Computed values

(1 0 0) CaSrSb surface (I4/mmm, No. 139), thickness t = 4.8 Å; TASK; E_vac − E_VBM 2.31 eV